Simulation summary

formula & symmetry & system & method & remark & result \\
\hline
Sn₂Pt₃SeS₉ & Cm & - & MACE-MPA-0+D3(BJ) (machine-learned potential) & - & mean atomic volume 20.4 A^3/atom \\
Pt₃CoFe₄ & I4/mmm & (1 0 0)-oriented surface, 7.5 Å slab & HSE06 hybrid DFT & doubtful: the cells may be in different spin or electronic states, so their differences needn't come from the stated change & magnetic moment 2.03 Bohr magnetons per atom \\
Cd₂MgTe₃ & Cc & (0 1 0)-oriented surface, 6.9 Å slab & PET-MAD-S 1.6 (machine-learned potential) & - & surface energy per unit area 0.37 J m⁻² \\
In₂NP & P3m1 & Te_P (site 1 of 2), substitution level 1/8 & r2SCAN meta-GGA & - & a 3.882 Å; c-axis lattice parameter 12.77 Å; avg. dopant–NN distance (4 neighbors) 2.770 Å; change in average atomic volume 2.520 % \\
FeCsI₃ & C2/m & - & DFT (PBEsol) & - & magnetic moment 0.80 Bohr magnetons per atom \\
Rb2CdGe & Cmcm & P substituting for Ge, 1 in 8 & r2SCAN meta-GGA & doubtful & ΔE_sub -0.55 eV \\
IrMn₂N & P-6m2 & (11-20)-oriented surface, 4.0 Å slab & DFT (PBEsol) & doubtful: the cell isn't fully relaxed & magnetic moment 1.18 Bohr magnetons per atom \\
ZrSc₃ & P-6m2 & (11-20)-oriented surface, 6.5 Å slab & DFT-LDA & doubtful: it includes the strain energy of another functional's geometry & surface energy per unit area 1.50 J m⁻² \\